When C₂₀H₁₂Br₂N₄O₄ (space group No. 9) is calculated with mTASK, the hole mass (harmonic mean over directions) is 4.190 m_e.

We ran AM05 on Pd₂Sn₂Y (space group No. 139) (remark: doubtful: it includes the strain energy of another functional's geometry) and found that its energy of formation is -0.6 eV per atom.

When Nb3WCo8Al4 (space group Pm-3m) is calculated with PBEsol, the energy of formation is -0.4 eV per atom.

We ran SevenNet-l3i5 (machine-learned potential) on CoCu₅ (space group No. 10) and found that its shear modulus (Hill average) is 54.20 GPa, its Young's modulus (Hill average) is 147.8 GPa, its Poisson's ratio (Hill average) is 0.364, its longitudinal speed of sound in a polycrystal is 5.313 km/s, its transverse speed of sound in a polycrystal is 2.458 km/s and its elastic Debye temperature is 363.9 K.

When Ag₃Pt₄Sn (space group No. 139) is calculated with PBEsol, the volume is 16 Å³ per atom.

We ran GW (G₀W₀@HSE06) on zinc metatitanate (space group No. 62) (in the unit cell of CdTiO₃) and found that its median energy of the optical transitions is 7.133 eV.

When WRu5Al4 (space group P4/mmm) is calculated with PBEsol, the volume is 13 Å³ per atom.

We ran r²SCAN on CsGaSe₃ (space group No. 9) (under +1.5% shear between [100] and [010]) and found that its hole mass (harmonic mean over directions) is 1.516 m_e, its energy relative to the unstrained cell is 0.198 meV/atom and its shear stress is 0.124 GPa.

When Cd5HgS3Te3 (space group Cm) is calculated with TPSSh, the calculated band gap is 1.0 eV.

We ran HSE06 on Cu₂GeHgSeTe₃ (space group No. 8) ((001) in-plane biaxial strain of -2.4%) (remark: doubtful) and found that its calculated smallest direct gap is 0.420 eV.

When MgCd5Te6 (space group P3m1) is calculated with MN15, the calculated band gap is 2.5 eV.

When carbon diselenide (space group No. 136) (at a pressure of 0.5 GPa) is calculated with LDA, the volume is 25 Å³ per atom.

When AlAs₂In₃N₂ (space group No. 156) is calculated with r²SCAN, the energy of formation is -0.1 eV per atom.

We ran r²SCAN on VNiCoGa (space group F-43m) and found that its net moment is 0.7 μB per atom.

When Cr₂HfN₅Ti₂ (space group No. 160) is calculated with PET-OMat-S (machine-learned potential), the volume is 10 Å³ per atom.

We ran MACE-MPA-0 (machine-learned potential) on Hg₂PbS₃ (space group No. 156) and found that its energy of formation is -0.2 eV per atom.